Simulation summary

DFT-LDA predicts that TiWO5 (Amm2) (-0.8% uniaxial strain along [010]) has a longest W bond length in the first coordination shell of 2.002 angstrom and an average lateral strain of 0.247 %.

GGA-PBEsol predicts that Hf3SiO8 (P2/m) (at 10 GPa) has a hole effective mass m_h* harmonically averaged over directions of 1.970 m_0.

DFT-LDA gives cubic intermetallic CeZr3 (Pm-3m, cubic) a total DOS at the Fermi energy of 1.931 states/eV per atom and a ⟨v_F⟩ of 3.043 10⁵ m/s.

SevenNet-l3i5 (machine-learned potential) gives trigonal LiSbSeTe (P3m1, trigonal) a lowest Γ-point phonon frequency excluding acoustic modes (imaginary reported as negative) of 50.33 cm⁻¹.